Calculated properties

the reaction cyclo[CH(O)CHCH2CHCHCH]* → cyclo[CH(O)CHCHCHCHCH]* + H* on Ir(111); harmonic transition-state theory on RPBE//rev-vdW-DF2; lg(k$_{fwd}$/s⁻¹) at 200 °C 6.6; lg(k$_{fwd}$/s⁻¹) at 300 °C 7.8; lg(k$_{fwd}$/s⁻¹) at 400 °C 8.7; log10 of the reverse rate coefficient in s⁻¹ per surface site at 300 °C, for unit coverages of the reacting species 4.9
gas-phase ion-pair formation e⁻ + ZrF2(NMe2) → ZrF(NMe2)⁺ + F⁻ + e⁻; CCSD(T)//ωB97X-D3(BJ) (remark: not checked against measurements); thermodynamic threshold (T = 0 K) 9.78 eV
hydroxylated m-HfO$_2$(001) slab with 7.6 bridge-bonded OH per nm² of surface, O atom (in ClMoO2; bonded to Mo) of the adsorbed product of the step O-H* + MoO2Cl2 → O-MoO2Cl* + HCl, coverage 0.95 per nm²; r2SCAN ΔSCF on r2SCAN+rVV10 geometries (remark: its lab check passed, but had no case like this; the product may have lower forms); O 1s core-level binding energy (CLBE, from the surface's pre-adsorption vacuum level, aligned to one measured peak) 535.74 eV; O 1s chemical shift referenced to the substrate's own O 1s line 0.44 eV; O 1s CLS in the initial-state approximation, relative to the substrate peak 0.84 eV; O 1s XPS shift due to final-state effects, measured from the substrate's own peak -0.40 eV
Ni(cyclo[C(CHCH3)CHCHCHCH]) adsorbed on Al/Ni-terminated NiAl(110); r2SCAN+rVV10//rev-vdW-DF2 (remark: the same calculation in rev-vdW-DF2 missed its lab check); formation energy w.r.t. Ni(s) + CH$_4$(g) + H$_2$(g) 7.84 eV
zincblende BP (No. 216), substitutional Ru impurity at the B site (Ru$_{\mathrm{B}}$), in the growth that favours it most, with chemical potentials relative to the elements of -0.66 eV for Ru and -0.26 eV for B; r2SCAN with HSE06 band edges (remark: not checked against measurements); formation energy E$_f$ of the defect with charge +1 for a Fermi level at the top of the valence band 2.23 eV; formation energy E$_f$ of the defect with charge 0 for a Fermi level at the top of the valence band 3.50 eV; formation energy E$_f$ of the defect with charge -1 for a Fermi level at the top of the valence band 5.27 eV; formation energy E$_f$ of the defect with charge -2 for a Fermi level at the top of the valence band 8.07 eV; formation energy with the Fermi level at midgap 3.21 eV
wurtzite ZnO (No. 186), substitutional Ru impurity at the Zn site (Ru$_{\mathrm{Zn}}$), charge +1, spin 5/2, about C3v symmetry, nucleus: Zn with 4 O at 1.95 to 2.02 Å, 3.29 Å from the atom with the most spin, mean of 3 alike; DD-PBE0 on HSE06 geometries; C$_Q$(⁶⁷Zn) 11.2 MHz; Voronoi spin population of the atom 0.006 electrons
H$_2$O$_2$/Si(100)-(2×1) with OH and H on opposite ends of each dimer and every OH on the same side of the row, coverage 0.85 per nm², reacted: split into 2 × OH (on Si), 1 O-O bond opened; r2SCAN+rVV10 (remark: not checked against measurements; other products may be lower); ΔE$_{ads}$, reactive, from the gas phase (exothermic < 0) -6.33 eV
C15 ZrMo$_2$ (No. 227), r2SCAN structure; PBEsol + Boltzmann transport with a constant mean free path (remark: the same calculation in r2SCAN missed its lab check); apparent carrier concentration from the magnitude of the mean Hall coefficient at 295 K 23.5 ×10²² cm⁻³; Hall mobility μ$_H$ at 295 K per nanometer of mean free path 0.226 cm2/V·s
SiH$_4$/diamond(100)-(2×1) with one H on every dimer atom, coverage 0.99 per nm², intact; r2SCAN+rVV10; shortest non-bonded adsorbate Si to surface H distance 2.85 angstrom; largest change in Si-H bond length on adsorption 0.002 angstrom
amorphous 10:1:1 indium-gallium-zinc oxide, O atom (of a hydroxyl; neighbours In at 2.29 Å (which has 6 O), In at 2.34 Å (6 O), In at 2.43 Å (6 O); H at 0.974 Å; 0.97 Å from the defect) at interstitial H (charge +1; as a hydroxyl; nearest metals In at 2.6 Å, In at 2.7 Å, In at 2.7 Å, Ga at 2.9 Å and In at 3.0 Å), 1 eV broadening, energy scale calibrated to ZnO's measured peak; LAK with a full core hole on r2SCAN geometries (remark: such values missed their lab check; a learned potential made the glass); E$_{onset}$ (O K-edge, σ = 0.25 Mb) 533.37 eV; normalized first moment of the O K-edge XAS spectrum over 528–548 eV 538.91 eV; position of the only O K-edge absorption peak 535.7 eV
N at the Σ9 (114)[1-10] symmetric tilt grain boundary in fcc Cu, one solute atom per 1.08 nm²; DFT-r2SCAN (remark: not checked against measurements; the fracture surfaces are metastable); free surface segregation energy E$_{seg}$ (bulk Cu interstitial reference, most stable site on either fracture surface, exothermic negative) -1.60 eV
As2Se3 (C2/m), Ge on Se's site, on the 4i site with 3 As neighbours at a mean 2.64 Å; DD-RSH-CAM (remark: a further charge may be stable; a lower state may be missing; this method missed its lab check); highest stable charge state 0.00 e; lowest value of q among the stable charge states -2 e
polar o-HfO$_2$ with 6.25% of the cations replaced by Sc and 1.56% of the O sites left vacant as compensation, stress-free, one quasi-random Hf30Sc2O63 cell, uniform polarization reversal with the polar and spacer layers swapping roles; r2SCAN+rVV10 (remark: not checked against measurements; another path to the same state is lower); activation barrier for ferroelectric switching 100.4 meV per formula unit
Si(110) surface with all other surface sites capped by H, reaction Si2H6(g) → SiH3* + SiH3* (dissociative adsorption; SiH3 goes to the Ge atom and SiH3 to the Si atom) at two bonded surface atoms (bare Si and bare Ge), 1.25 nm² cell; RPBE//r2SCAN+rVV10 (remark: r2SCAN+rVV10 missed its lab check on barriers); activation energy from the adsorbed state 0.62 eV; ΔE$_{TS}$ with reactants at infinite separation as reference 0.85 eV; reverse reaction barrier 1.98 eV; E$_a$,overall (largest energy increase from any state to a later one) 0.85 eV
amorphous 1:2:1 indium-gallium-zinc oxide, Ga atom (neighbours O at 1.79, 1.80, 1.85 and 1.89 Å; nearest metal Ga at 2.90 Å; 2.4 Å from the defect) at interstitial H (charge +1; as a hydroxyl; nearest metals Ga at 2.4 Å, In at 2.6 Å, In at 2.7 Å, In at 2.9 Å and In at 3.0 Å); HSE06 on r2SCAN geometries (remark: such values missed their lab check; a learned potential made the glass); ⁷¹Ga NMR quadrupolar coupling parameter C_Q 19.9 MHz; asymmetry parameter of the nuclear quadrupole interaction 0.35
bare (100)-oriented ZrN surface, recoil ejection of N from the surface, kick along the outward normal to the N atom, which has 5 N-Zr bonds to the surface and is outermost, 0.84 nm² cell at 0 K; r2SCAN molecular dynamics (remark: not checked against measurements; from the kinematics of one elastic head-on hit from behind, so not a sputtering threshold); He ion energy at which the maximum energy transfer equals the threshold recoil energy 13.1 eV; Ne ion energy at which the maximum energy transfer equals the threshold recoil energy 9.33 eV; Ar ion energy at which the maximum energy transfer equals the threshold recoil energy 11.7 eV; Kr ion energy at which the maximum energy transfer equals the threshold recoil energy 18.4 eV; Xe ion energy at which the maximum energy transfer equals the threshold recoil energy 25.9 eV; threshold electron energy for knock-on ejection 54.7 keV
bare TiN(100), S atom (in F2S, which has no bond to the surface; bonded to 2 F) of reacted SF6 (split into F2S (with no bond to the surface) and 4 × F (on Ti)), coverage 0.86 per nm²; r2SCAN ΔSCF on r2SCAN+rVV10 geometries (remark: not checked against measurements; other products may be lower; a charge-transfer final state, so the main line may lie higher); sulfur 2p3/2 core-electron binding energy shift (ΔCEBE) from S bonded to 6 F in gaseous SF$_6$, after addition of the work function of the surface without adsorbate -12.56 eV; screening contribution to the S 2p3/2 binding energy shift with respect to S bound to 6 F in gaseous SF$_6$, with the work function of the adsorbate-free surface added -2.72 eV
alpha-quartz SiO2 (P3221), vacancy of O, charge +1, spin 1/2, about C1 symmetry, nucleus: O with 2 Si at 1.61 Å, 3.58 Å from the atom with the most spin; r2SCAN on HSE06 geometries (remark: this charge is never the stable one); oxygen-17 quadrupole coupling constant (QCC) -5.17 MHz; Voronoi spin population of the atom 0.011 electrons
bare MgO(100), etch step SOCl2(g) → Cl (on 1 Mg) + SOCl (on 2 Mg and 1 O) (SOCl2 breaking its S-Cl bond), 1.41 nm² cell; HSE06-D3(BJ)//r2SCAN+rVV10 (remark: not checked against measurements; a lower path may exist); activation energy from the adsorbed state 0.75 eV; saddle-point energy relative to the separated-reactant asymptote -0.15 eV; activation energy of the reverse reaction 1.59 eV; overall activation barrier ΔE‡ (largest uphill difference between any state and a subsequent one) 0.75 eV
amorphous form of InGaZnO$_4$, Ga atom (bonded to 5 O; to 4 O without the defect; 3.57 Å from the defect) at interstitial H (charge -1; as H on metal; nearest metals Zn at 1.7 Å, Ga at 1.7 Å, Ga at 3.1 Å, In at 3.4 Å and In at 3.4 Å); LAK on r2SCAN geometries (remark: such values missed their lab check; a learned potential made the glass; usually not the lowest form at this charge; includes a lasting rearrangement of the glass); ⁷¹Ga NMR quadrupolar coupling parameter C_Q -15.3 MHz
Ni(111) + 14.4 S/nm² (adsorbed on the bare surface), reaction 1/2 S2(g) → S(surface), 0.62 nm² cell; rev-vdW-DF2//r2SCAN+rVV10 (remark: r2SCAN+rVV10 missed its lab check; a rebuilt layer, which a real surface needn't reach; its electronic state is in doubt); average reaction energy from zero to this coverage -2.01 eV; average reaction energy from 9.6 per nm² to this coverage -1.52 eV
one In atom on free-standing pristine monolayer 1H-MoTe2; rev-vdW-DF2 on r2SCAN+rVV10 geometries (remark: the same calculation in r2SCAN+rVV10 missed its lab check); binding strength at the deepest site, measured from the isolated atom (positive if bound) 1.15 eV; E$_{TS}$ (through-sheet penetration, free atom = 0) 2.04 eV
aqueous half-reaction [RuO2F3(H2O)]⁻ + 2 H⁺ + 2 e⁻ ⇌ [RuF3(OH)2(H2O)]⁻; ωB97M-V/C-PCM//B3LYP-D4 with no outer waters (remark: the same calculation in ωB97M-V/SMD missed its lab check); standard half-cell reduction potential versus SHE 1.39 V
PtSi (Pnma), free-standing 0.18 nm thick (010) film, 1 atomic layer, 300 K, current along [001]; DFT-r2SCAN (remark: not checked against measurements; as cut, the layer is separate chains rather than a bonded sheet; partly reconstructed from the ideal cut; very sensitive to the Fermi level); ballistic conductance normalised to width 0.319 G₀/nm; area-normalized ballistic conductance 0.137 ×10¹⁵ S/m²; ballistic G/A as a fraction of the bulk value 0.350; conductivity ratio σ/σ$_{bulk}$ assuming equal, constant relaxation times 0.103